Lu4SnC2Bi in P-6m2 / DFT-r2SCAN / ΔH_f: -0.77 eV/atom
ScGa3InN5 in Imm2 / DFT-HSE06 / ΔH_f: -0.34 eV/atom
InGa4P2Sb3 in R3m, P = 4 GPa / DFT-HSE06 / mean atomic volume: 25.0 Å^3/atom
ZrTi in P-3m1, superlattice period 2 + 2 / DFT-PBEsol / calculated density: 5.895 g/cm^3 / average nearest-neighbor distance: 2.908 Å / lattice constant a: 3.037 Å / lattice parameter c: 9.812 Å / average bond length from Ti to its 12 closest atoms: 2.972 Å / average bond length from Zr to its 12 closest atoms: 3.082 Å
CoBiTe in Pmn21 / SevenNet-0 (machine-learned potential) (remark: doubtful: it relaxed to a cell whose proportions differ from the given one's by over 8%) / wavenumber of the lowest-lying optical phonon at the Brillouin zone centre (negative if imaginary): 50.73 cm⁻¹
NiAu2CuSn2 in Immm, P = 4 GPa / PET-OMat-S (machine-learned potential) / mean atomic volume: 17.5 Å^3/atom
Sc3PdN in I4/mcm / r²SCAN+rVV10 (remark: doubtful: it includes the strain energy of another functional's geometry) / ΔH_f: -1.29 eV/atom
Ga4AlN2As3 in R3m, on the lattice of Ga4AlN2P3 / DFT-PBEsol (remark: without LO-TO splitting) / maximum zone-center phonon frequency (no LO-TO splitting): 732 cm⁻¹